Simulation summary

At the r2SCANh level, the (010) surface of CdPbAsP (Cc) (4.3 Å film) shows a calculated smallest direct gap of 1.748 eV.